DFT results

HSE06 gives interstitial C in 3C-SiC in F-43m (3C polytype, charge +1, spin 1/2, about D2 symmetry, nucleus: C with 4 Si at 1.86 to 1.89 Å, 5.76 Å from the atom with the most spin, mean of 4 alike) a principal ¹³C hyperfine value (smallest in size) of 3.25 MHz, a principal ¹³C hyperfine value (middle in size) of 3.33 MHz, a principal ¹³C hyperfine value (largest in size) of 4.49 MHz and a core-polarization part of the isotropic ¹³C hyperfine coupling of -0.26 MHz.
HSE06 gives substitutional aluminum (AlC) in diamond (carbon) (charge +1, spin 1, about C3v symmetry, nucleus: C with 4 C at 1.54 to 1.56 Å, 2.53 Å from the atom with the most spin, mean of 3 alike) (remark: probably depends on the cell's size) a principal ¹³C hyperfine value (smallest in size) of -0.20 MHz, a principal ¹³C hyperfine value (middle in size) of 0.68 MHz, a principal ¹³C hyperfine value (largest in size) of 2.18 MHz and a core-polarization part of the isotropic ¹³C hyperfine coupling of -0.74 MHz.
HSE06 predicts that interstitial C next to interstitial O in diamond cubic Si in Fd-3m (charge +1, spin 1/2, about Cs symmetry, nucleus: C with 3 Si at 1.79 to 1.82 Å, part of the defect and with the most spin) (remark: sensitive to the k-mesh; rough, as it's sensitive to the k-mesh) has a principal ¹³C hyperfine value (smallest in size) of 1.93 MHz, a principal ¹³C hyperfine value (middle in size) of 2.76 MHz, a principal ¹³C hyperfine value (largest in size) of 145 MHz and a core-polarization part of the isotropic ¹³C hyperfine coupling of -56.1 MHz.
HSE06 predicts that C on O's site next to C on Si's site in alpha-quartz SiO2 in P3221 (charge +1, spin 1/2, about C1 symmetry, nucleus: C with 2 O at 1.28 Å and 1 C at 1.45 Å, part of the defect, 1.45 Å from the atom with the most spin) has a principal ¹³C hyperfine value (smallest in size) of 0.21 MHz, a principal ¹³C hyperfine value (middle in size) of -23.4 MHz, a principal ¹³C hyperfine value (largest in size) of -26.5 MHz and a core-polarization part of the isotropic ¹³C hyperfine coupling of -9.02 MHz.
HSE06 gives carbon at an interstitial site (C_i) in m-hafnium(IV) oxide (charge +3, spin 1/2, about C1 symmetry, nucleus: C with 3 O at 1.35 to 1.39 Å and 3 Hf at 2.62 to 2.74 Å, part of the defect and with the most spin) (remark: this charge is never the stable one) a principal ¹³C hyperfine value (smallest in size) of 400 MHz, a principal ¹³C hyperfine value (middle in size) of 401 MHz, a principal ¹³C hyperfine value (largest in size) of 590 MHz and a core-polarization part of the isotropic ¹³C hyperfine coupling of -62.0 MHz.
HSE06 predicts that carbon replacing oxygen (CO) in alpha-aluminum(III) oxide in R-3c (charge 0, spin 1, about C2 symmetry, nucleus: C with 4 Al at 1.94 to 2.09 Å, part of the defect and with the most spin) has a principal ¹³C hyperfine value (smallest in size) of -49.7 MHz, a principal ¹³C hyperfine value (middle in size) of 51.4 MHz, a principal ¹³C hyperfine value (largest in size) of 57.8 MHz and a core-polarization part of the isotropic ¹³C hyperfine coupling of -77.6 MHz.
HSE06 gives carbon replacing nitrogen (CN) in wurtzite aluminium nitride (charge 0, spin 1/2, about Cs symmetry, nucleus: C with 4 Al at 1.93 to 2.03 Å, part of the defect and with the most spin) a principal ¹³C hyperfine value (smallest in size) of -35.8 MHz, a principal ¹³C hyperfine value (middle in size) of -36.5 MHz, a principal ¹³C hyperfine value (largest in size) of 130 MHz and a core-polarization part of the isotropic ¹³C hyperfine coupling of -61.8 MHz.